Q: What does r2SCAN meta-GGA give for nitrogen substituting for oxygen in amorphous Ga₂O₃ (charge -1, as a nitride ion, with N bonded to Ga at 1.90 Å, Ga at 1.92 Å, Ga at 1.96 Å, Ga at 2.15 Å) (remark: a learned potential made the glass)?
A: The highest harmonic vibrational frequency of the defect atoms (host fixed) is 702 cm-1 and the QTAIM charge of that N atom is -1.65 e.

Q: What does r2SCAN meta-GGA give for a water interstitial (H2O or 2 OH) in amorphous In-Ga-Zn oxide of atomic ratio In:Ga:Zn = 1:4:1 (charge 0, as two hydroxyls, with O bonded to Ga at 1.90 Å, Zn at 2.08 Å, In at 2.38 Å, and O bonded to Zn at 1.96 Å, Zn at 2.11 Å, In at 2.28 Å) (remark: a learned potential made the glass)?
A: The highest harmonic vibrational frequency of the defect atoms (host fixed) is 3495 cm-1 and the average Bader effective charge of the O in question is -1.29 e.

Task: estimate the r2SCAN meta-GGA result for F occupying the oxygen site in amorphous 5:1:6 In-Ga-Zn oxide (charge -1, as a fluoride ion, with two electrons trapped near it, with F bonded to In at 2.21 Å, In at 2.23 Å, In at 2.37 Å) (remark: a learned potential made the glass; in a larger cell the conduction band may take its electrons).
Answer: highest harmonic vibrational frequency of the defect atoms (host fixed) 362 cm-1 and QTAIM charge of that F atom -0.82 e

Task: estimate the r2SCAN meta-GGA result for F on O's site in amorphous InGaZnO4 (charge +1, as a fluoride ion, with F bonded to Ga at 1.85 Å, Zn at 2.20 Å) (remark: a learned potential made the glass).
Answer: highest harmonic vibrational frequency of the defect atoms (host fixed) 442 cm-1 and QTAIM charge of that F atom -0.78 e

Task: estimate the r2SCAN meta-GGA result for F_i defect in amorphous In-Ga-Zn oxide, cation ratio In:Ga:Zn = 3:1:2 (q = -1, fluoride, d(F–In) = 2.26 Å, 2.27 Å, 2.48 Å) (remark: a learned potential made the glass).
Answer: highest harmonic vibrational frequency of the defect atoms (host fixed) 314 cm-1 and QTAIM charge of that F atom -0.81 e

Q: What does r2SCAN meta-GGA give for fluorine substituting for oxygen in amorphous gallium zinc oxide with Ga:Zn = 1:5 (q = +1, fluoride, d(F–Zn) = 1.94 Å, 2.11 Å, 2.24 Å) (remark: a learned potential made the glass)?
A: The highest harmonic vibrational frequency of the defect atoms (host fixed) is 385 cm-1 and the QTAIM charge of that F atom is -0.79 e.

Task: estimate the r2SCAN meta-GGA result for fluorine substituting for oxygen in amorphous indium gallium oxide with In:Ga = 1:1 (net charge +1, twofold-coordinated fluoride, Ga–F = 1.94 Å, In–F = 2.16 Å) (remark: a learned potential made the glass).
Answer: highest harmonic vibrational frequency of the defect atoms (host fixed) 466 cm-1 and QTAIM charge of that F atom -0.81 e

Q: What does r2SCAN meta-GGA give for nitrogen substituting for oxygen in amorphous indium gallium oxide with In:Ga = 1:5 (charge -1, as a nitride ion, with N bonded to Ga at 1.80 Å, Ga at 1.82 Å, Ga at 1.85 Å) (remark: a learned potential made the glass)?
A: The highest harmonic vibrational frequency of the defect atoms (host fixed) is 843 cm-1 and the QTAIM charge of that N atom is -1.63 e.

Q: What does r2SCAN meta-GGA give for F occupying the oxygen site in amorphous 3:2:1 In-Ga-Zn oxide (charge -1, as a fluoride ion, with two electrons trapped near it, with F bonded to Ga at 1.90 Å, In at 2.28 Å, In at 2.30 Å) (remark: a learned potential made the glass; in a larger cell the conduction band may take its electrons)?
A: The highest harmonic vibrational frequency of the defect atoms (host fixed) is 440 cm-1 and the QTAIM charge of that F atom is -0.81 e.

Task: estimate the r2SCAN meta-GGA result for Cl_i defect in amorphous In-Ga-Zn oxide, cation ratio In:Ga:Zn = 1:1:4 (charge -1, as a chloride ion, with Cl bonded to Zn at 2.39 Å, Zn at 2.46 Å, Zn at 2.66 Å) (remark: a learned potential made the glass).
Answer: highest harmonic vibrational frequency of the defect atoms (host fixed) 231 cm-1 and QTAIM charge of that Cl atom -0.67 e

Task: estimate the r2SCAN meta-GGA result for chlorine interstitial (Cl_i) in amorphous In-Zn oxide with In:Zn = 1:5 (charge -1, as a chloride ion, with Cl bonded to Zn at 2.44 Å, Zn at 2.59 Å, In at 2.72 Å, Zn at 2.78 Å) (remark: a learned potential made the glass).
Answer: highest harmonic vibrational frequency of the defect atoms (host fixed) 244 cm-1 and QTAIM charge of that Cl atom -0.68 e

Task: estimate the r2SCAN meta-GGA result for chlorine substituting for oxygen in amorphous gallium zinc oxide with Ga:Zn = 2:1 (charge +1, as a chloride ion, with Cl bonded to Ga at 2.27 Å, Zn at 2.36 Å, Ga at 2.57 Å, Zn at 2.83 Å) (remark: a learned potential made the glass).
Answer: highest harmonic vibrational frequency of the defect atoms (host fixed) 332 cm-1 and QTAIM charge of that Cl atom -0.64 e

Q: What does r2SCAN meta-GGA give for F occupying the oxygen site in amorphous 2:2:1 In-Ga-Zn oxide (charge -1, as a fluoride ion, with two electrons trapped near it, with F bonded to Ga at 1.81 Å) (remark: a learned potential made the glass; in a larger cell the conduction band may take its electrons)?
A: The highest harmonic vibrational frequency of the defect atoms (host fixed) is 502 cm-1 and the QTAIM charge of that F atom is -0.79 e.

Q: What does r2SCAN meta-GGA give for O_i defect in amorphous In-Ga-Zn oxide, cation ratio In:Ga:Zn = 2:1:2 (charge -2, as an oxide ion, with O bonded to Ga at 2.02 Å, Zn at 2.12 Å, In at 2.14 Å, In at 2.29 Å) (remark: a learned potential made the glass)?
A: The highest harmonic vibrational frequency of the defect atoms (host fixed) is 518 cm-1 and the QTAIM charge of that O atom is -1.31 e.

Task: estimate the r2SCAN meta-GGA result for nitrogen substituting for oxygen in amorphous indium zinc oxide with In:Zn = 2:1 (charge q = -1, nitride species, bond distances in Å: N-Zn 2.03, N-In 2.13, N-In 2.14, N-In 2.19) (remark: a learned potential made the glass).
Answer: highest harmonic vibrational frequency of the defect atoms (host fixed) 574 cm-1 and QTAIM charge of that N atom -1.51 e

Task: estimate the r2SCAN meta-GGA result for F_i defect in amorphous In-Ga-Zn oxide, cation ratio In:Ga:Zn = 2:1:1 (fluoride-type F with two In nearest neighbors (2.14, 2.22 Å), defect in the -1 state) (remark: a learned potential made the glass).
Answer: highest harmonic vibrational frequency of the defect atoms (host fixed) 343 cm-1 and QTAIM charge of that F atom -0.78 e